Zn substituting for Ge in Mn3GeC [Pm-3m] (1 in 7) was studied in DFT-r2SCAN (remark: doubtful), where its substitution energy equals -0.35 eV.

Hf2TiN2 [C2/m] was studied in DFT-r2SCAN, where its ρ equals 11.09 g/cm3, its mean nearest-neighbour distance equals 2.110 Å, its lattice parameter a equals 10.03 Å, its b-axis lattice constant equals 4.597 Å, its lattice constant c equals 6.150 Å and its β (conventional cell) equals 113.9 degrees.